| formula | symmetry | system | theory | remark | result |
|---|---|---|---|---|---|
| GeAsTe | Pnna, no. 52 | - | HSE06+D3 | - | formation enthalpy -0.01 eV per atom |
| lead molybdenum oxide (Pb3MoO6) | Pnma, no. 62 | gap: G0W0, wavelength: 193, period: 100, width: 30, height: 150 | r²SCAN with the gap of G0W0 from r²SCAN, with independent particles | - | film RI at 193 nm 2.68; 193 nm k value of the film 0.98 |
| V4C7S8 | P-3, no. 147 | - | DFT-r2SCAN | - | ρ 3.06 g/cm³; formation energy ΔEcp relative to the most competing phases 21 meV per atom; crystal binding energy relative to isolated atoms 5.67 eV per atom; total density of states (TDOS) at EF 0.12 per eV per atom |
| YSbTe4 | P4/nmm, no. 129 | - | optB86b-vdW | - | ρ 6.73 g/cm³; formation energy ΔEcp relative to the most competing phases 37 meV per atom; total density of states (TDOS) at EF 0.29 per eV per atom |
| aluminum vanadium sulfide (Al2VS4) | P-3m1, no. 164 | temperature: 300 | r²SCAN+rVV10 | - | fractional four-phonon contribution to the inverse lifetime of heat-carrying phonons at 300 K from Boltzmann transport theory at the r2SCAN level 7.0 %; r2SCAN BTE mean free path Λ50 at 50% thermal conductivity accumulation at 300 K 70.8 nm |
| GdYH2O2 | Pmc21 | (110) surface | DFT-r2SCAN | - | ionization potential (IP) 5.62 eV |
| In2B3Se3(01-1) surface | P-1, no. 2 | - | DFT-r2SCAN | perhaps lowered by a distortion | specific surface energy 0.18 J m-2 |
| YCo2B2 | I4/mmm | (116) surface, no spin | DFT-PBEsol | - | work function Φ 3.67 eV |
| titanium beryllium carbide (Ti2Be2C3) | R-3m, no. 166 | - | DFT-r2SCAN | - | ρ 4.08 g/cm³; formation energy ΔEcp relative to the most competing phases 4 meV per atom; crystal binding energy relative to isolated atoms 6.36 eV per atom; total density of states (TDOS) at EF 0.09 per eV per atom |
| intermetallic NbNi4Zn | F-43m, no. 216 | - | r²SCAN, for the best-conducting or the mean polarisation | above a zero of ε1 at 0.22 eV that is too damped to count | energy ħω_pl of the lowest plasma resonance (highest-conductivity or mean polarisation) 15.39 eV |
| Se2S | P21/c, no. 14 | - | DFT-r2SCAN | - | ρ 3.57 g/cm³; formation energy ΔEcp relative to the most competing phases 40 meV per atom; crystal binding energy relative to isolated atoms 2.63 eV per atom |
| KNa2Pb3Mg3In3Se12 | P2/m, no. 10 | - | DFT-r2SCAN | - | formation enthalpy -1.02 eV per atom |
| tungsten molybdenum oxide (WMo2O6) | P42/mnm, no. 136 | - | r²SCAN+U | - | ρ 7.33 g/cm³; formation energy ΔEcp relative to the most competing phases -13 meV per atom |
| ErReO5 | C2221 | - | PBE0, of the electrons alone, at long wavelengths | - | birefringence 0.030; refr. index 1.761 |
| Zr4BN3 | Pm-3m | - | anisotropic Eliashberg theory in r²SCAN | - | superconducting transition temperature from anisotropic Eliashberg theory in r2SCAN, including any correction for spin-orbit coupling 6.0 K |
| Y2ZnGaGeAsO2 | R3m, no. 160 | - | HSE06 with spin-orbit coupling where it matters, over all directions | - | conduction-band effective mass 0.41 m0 |